Simulation summary

When the (1 0 0) La2PtGa surface (space group P21/m) (5.7-Å-thick slab) is calculated with DFT-r2SCAN, the mean nearest-neighbor separation is 2.833 Å, the film thickness t from the outermost nuclear positions is 3.965 Å and the minimum interatomic distance is 2.701 Å. We ran DFT-PBEsol on Rb3NbSe2Te2 (space group Fmm2) and found that its E_form is -0.91 eV per atom.